First-principles data

Within HSE06 ΔSCF on r²SCAN+rVV10 geometries, a C atom (bonded to 3 H and N; one of 2 alike) of gaseous dimethylamine (HNMe2) (single molecule in vacuum) is found to have a binding energy Eb of the carbon 1s level with respect to the vacuum level on a scale anchored to one measured peak of 291.42 eV and a shift in C 1s core ionisation energy relative to carbon attached to 4 H in CH4 gas of 0.58 eV.
Within r²SCAN+rVV10//rev-vdW-DF2, CH3C(CH2)C(C)CH2* + O* → CH2C(C)C(CH2)CH2* + OH* on Ru(10-15) (remark: not checked against measurements) is found to have a surface reaction energy ΔE, each adsorbate in its own cell of 0.28 eV.
The etch step (*Si)2(*SiF)SiF + H2O(g) → (*Si)2SiF(OH) + *SiHF (H2O breaking the Si-Si dimer bond) on Si(100)-(2×1), with one F on each dimer atom (1.18 nm² cell) was studied in RPBE//r²SCAN+rVV10 (remark: r2SCAN+rVV10 missed its lab check on barriers), where its Ea (from the adsorbed state) equals 1.17 eV, its relative TS energy (separated reactants = 0) equals 1.16 eV and its back-reaction barrier equals 1.67 eV.
Within r²SCAN, an O atom (bonded to 3 Ga and 1 Zn; 3.14 Å from the defect) at an O vacancy holding one H (charge +1; as H on metal; the missing O was bonded to 1 Ga and 3 Zn; nearest metals Zn at 1.8 Å, Zn at 1.9 Å, Zn at 2.3 Å, Ga at 2.8 Å and Zn at 3.3 Å) in amorphous InGaZnO_x (In/Ga/Zn molar ratio 1/3/6) (remark: not checked against measurements; a learned potential made the glass; without the cell's charged background, about 0.2 eV higher per unit of positive charge; with the core hole its sign may differ) is found to have an O 1s binding energy shift without final-state effects, relative to the O average in the defect-free film of 0.85 eV and an O 1s BE shift (initial state only, same atom, defective minus pristine) of 0.07 eV.